DFT results

crystal	symmetry	case	measured	theory	result
NdNi2P2	I4/mmm, #139	-	-	r²SCAN	D_calc 7.27 g/cm^3; energy above the convex hull of competing phases -8 meV atom⁻¹; DOS(EF) 0.34 per eV per atom
TiOs2Be2	I4/mmm, #139	-	-	r²SCAN	D_calc 12.29 g/cm^3; energy above the convex hull of competing phases 238 meV atom⁻¹; cohesive energy (E_coh) 6.00 eV per atom; DOS(EF) 0.51 per eV per atom
La2Os	Pnnm, #58	-	-	GGA-PBE	D_calc 7.86 g/cm^3; energy above the convex hull of competing phases 55 meV atom⁻¹; cohesive energy (E_coh) 5.72 eV per atom; DOS(EF) 0.36 per eV per atom
YIrGa	Pnma, #62	-	-	r²SCAN	D_calc 10.25 g/cm^3; energy above the convex hull of competing phases -26 meV atom⁻¹; cohesive energy (E_coh) 5.64 eV per atom; DOS(EF) 0.54 per eV per atom
NaLaTiO4	P4/nmm, #129	-	-	r2SCAN+rVV10	D_calc 4.96 g/cm^3; cohesive energy (E_coh) 6.39 eV per atom
strontium trisulfide	P-42_1m, #113	-	-	r²SCAN	D_calc 3.38 g/cm^3; cohesive energy (E_coh) 3.86 eV per atom
Li3MgAlTe2Se2	P21/c	-	-	r2SCAN+rVV10	D_calc 3.94 g/cm^3; cohesive energy (E_coh) 3.46 eV per atom
Y3S2F5	R-3m, #166	-	-	r²SCAN	D_calc 4.02 g/cm^3; energy above the convex hull of competing phases 49 meV atom⁻¹; cohesive energy (E_coh) 6.02 eV per atom
Zr3Ni4Sn3	P3m1, #156	-	-	r²SCAN	D_calc 8.14 g/cm^3; cohesive energy (E_coh) 5.17 eV per atom; DOS(EF) 0.332 per eV per atom
Cs6LaSc(AsO4)4	P-3m1, #164	-	-	r²SCAN	D_calc 4.77 g/cm^3; energy above the convex hull of competing phases 10 meV atom⁻¹; cohesive energy (E_coh) 4.63 eV per atom
3R-calcium disilicide	-	-	CaSi2 (C12, R-3m): density = 2.5 g/cm³	r²SCAN	D_calc 2.38 g/cm^3; energy above the convex hull of competing phases -15 meV atom⁻¹; cohesive energy (E_coh) 4.24 eV per atom; DOS(EF) 0.22 per eV per atom
Y3PtTeI2	R3m, #160	-	-	optB86b-vdW	D_calc 6.58 g/cm^3; energy above the convex hull of competing phases 20 meV atom⁻¹; DOS(EF) 0.64 per eV per atom
SrZnCl4	I41/a	-	-	r²SCAN	D_calc 3.21 g/cm^3; energy above the convex hull of competing phases -7 meV atom⁻¹; cohesive energy (E_coh) 3.53 eV per atom
silver bismuth tetraiodide	P2/m, #10	-	-	r2SCAN+rVV10	D_calc 6.04 g/cm^3; energy above the convex hull of competing phases 17 meV atom⁻¹; cohesive energy (E_coh) 2.34 eV per atom
matlockite-type strontium fluorobromide	-	-	-	r2SCAN+rVV10	D_calc 4.81 g/cm^3; energy above the convex hull of competing phases -76 meV atom⁻¹; cohesive energy (E_coh) 4.87 eV per atom
BaLaRh2Si2	Pmma	-	-	r2SCAN+rVV10	D_calc 5.97 g/cm^3; cohesive energy (E_coh) 5.51 eV per atom; DOS(EF) 0.384 per eV per atom
Sr3Sn2O7	I4/mmm	-	-	r²SCAN	D_calc 5.96 g/cm^3; energy above the convex hull of competing phases 14 meV atom⁻¹; cohesive energy (E_coh) 5.21 eV per atom
BaSc3Sb	I4/mmm, #139	-	-	r2SCAN+rVV10	D_calc 4.40 g/cm^3; energy above the convex hull of competing phases 71 meV atom⁻¹; cohesive energy (E_coh) 4.09 eV per atom; DOS(EF) 0.80 per eV per atom
GeVSe	P4/nmm	no spin	-	r²SCAN	D_calc 7.00 g/cm^3; cohesive energy (E_coh) 3.98 eV per atom; DOS(EF) 0.926 per eV per atom
cubic antiperovskite Ba3SnO	-	-	-	GGA-PBE	D_calc 5.49 g/cm^3; energy above the convex hull of competing phases -46 meV atom⁻¹; cohesive energy (E_coh) 3.82 eV per atom; DOS(EF) 0.04 per eV per atom
LaIrGa2Si	I4mm	-	-	r²SCAN	D_calc 8.50 g/cm^3; energy above the convex hull of competing phases 60 meV atom⁻¹; cohesive energy (E_coh) 5.08 eV per atom; DOS(EF) 0.51 per eV per atom
CaF2-type nickel disilicide	-	-	density = 4.83 g/cm³ (cubic, 298 K)	r2SCAN+rVV10	D_calc 4.91 g/cm^3; energy above the convex hull of competing phases -34 meV atom⁻¹; cohesive energy (E_coh) 5.21 eV per atom; DOS(EF) 0.27 per eV per atom
ErCuHg2	F-43m, #216	-	-	GGA-PBEsol	D_calc 13.61 g/cm^3; DOS(EF) 0.34 per eV per atom
Y2CdSe4	P2/c	-	-	r²SCAN	D_calc 4.97 g/cm^3; energy above the convex hull of competing phases 40 meV atom⁻¹; cohesive energy (E_coh) 4.52 eV per atom